DFT results

Q: What does HSE06 on r2SCAN geometries give for a Ga atom (bonded to 4 O at 1.83 to 1.89 Å) in amorphous gallium-zinc oxide (5:1 Ga:Zn) (defect-free quenched configuration #8) (remark: such values missed their lab check; a learned potential made the glass)?
A: The quadrupole coupling C_Q of ⁷¹Ga is -8.1 MHz.